| Formula | Theory | Result |
|---|---|---|
| Ga impurity occupying Si site 1 in the amorphous Ti₀.₅₀Si₀.₅₀ contact film on Si (sample 6, neighbouring atoms: 2 Ti and 4 Si) | PET-MAD (a learned potential, unrelaxed) | impurity segregation energy from the bulk -0.171 eV |
| B impurity occupying Si site 2 in the amorphous Ti₀.₅₀Si₀.₅₀ contact film on Si (sample 14, neighbouring atoms: 4 Ti and 2 Si) | r2SCAN (VASP, relaxed) | impurity segregation energy from the bulk -0.969 eV; n-SBH change 0.0192 eV; ΔV on dopant incorporation -5.29 Å^3 |